Computed values

Within transition-state theory on r2SCAN+rVV10, the reaction O-In(NMe2)2* + H2O → O-In(NMe2)(OH)* + HNMe2 (co-reactant's ligand exchange; following O-H* + In(NMe2)3 → O-In(NMe2)2* + HNMe2; the grafted In is bonded to one O and one OH of the surface) on α-cristobalite SiO2(101) with 4.9 single silanols per nm² (1.63 nm² cell) (remark: this method missed its lab check on barriers; a barrierless path may exist; a lower path may exist; the products lie above the transition state; the starting surface has a lower form) is found to have a decadic logarithm of the unimolecular rate constant (s⁻¹) for reaction of the adsorbed complex at 100 °C of 11.1, a decadic logarithm of the unimolecular rate constant (s⁻¹) for reaction of the adsorbed complex at 200 °C of 11.5, a decadic logarithm of the unimolecular rate constant (s⁻¹) for reaction of the adsorbed complex at 300 °C of 11.8 and a decadic logarithm of the unimolecular rate constant (s⁻¹) for reaction of the adsorbed complex at 400 °C of 12.0.
The etch step (*N)3Si(NH2) + HCl(g) → (*N)2SiCl(NH2) + *NH (HCl breaking the Si-N back bond) on β-Si$_{3}$N$_{4}$(10$\bar{1}$0) surface with 4.5 NH$_{2}$ groups and 4.5 NH groups per nm² (1.32 nm² supercell) was studied in transition-state theory on r2SCAN+rVV10 (remark: this method missed its lab check on barriers; a higher saddle may lie on the way; a proton is already shared or passed in the adsorbed state; the saddle covers only a later part of the step), where its decadic logarithm of the barrier-crossing rate constant in s⁻¹ from the adsorbed state at 25 °C equals -25.4, its decadic logarithm of the barrier-crossing rate constant in s⁻¹ from the adsorbed state at 250 °C equals -9.1 and its decadic logarithm of the barrier-crossing rate constant in s⁻¹ from the adsorbed state at 600 °C equals -0.4.